Simulation summary

crystal & space group & theory & result \\
\hline
Ti$_6$MnTeO$_{16}$ & Cmmm & r²SCAN+U & cell volume per atom 10.7 Å3/atom \\
Tl$_4$ICl$_3$ & Pm & HSE06 & calculated E$_g$^dir 2.74 eV \\
CaBeCO2F4 & C2 & r²SCAN & formation enthalpy -2.97 eV/atom \\
CaLiN & Pnma & PBE & cell volume per atom 14.4 Å3/atom \\
Mn6Pt9Zn2Ga2 & P4mm & r²SCAN & site magnetic moment (max.) 4.06 Bohr magnetons; net magnetization 0.00 T; absolute spin polarisation at the Fermi level 0.0 %; ferromagnetic stabilization energy relative to the lowest competing magnetic order -165 meV per magnetic atom \\
rock-salt caesium iodide & - & a fit to the RPA's screening (on r²SCAN's bands) & screening parameter μ 1.11 Å⁻¹ \\
Al$_3$Rh$_4$Sc & I4/mmm & r²SCAN & cell volume per atom 14.0 Å3/atom \\
Cs2CuBeF6 & P-1 & r²SCAN & formation enthalpy -2.86 eV/atom \\
Cu$_4$SrBaO$_4$ & I-4m2 & r²SCAN & magnetic moment 0.00 μ_B/atom \\
AgIn3As2S2 & P-4m2 & r²SCAN & ρ$_{calc}$ 5.21 g/cm³; E$_{hull}$ (compound itself excluded from the hull) 27 meV/atom; energy of cohesion 3.18 eV/atom \\
PdCs$_3$Br & Cmcm & HSE06 & calculated E$_g$^dir 1.04 eV \\
ZrScN$_2$ & P4/mmm & PBEsol & formation enthalpy -2.05 eV/atom \\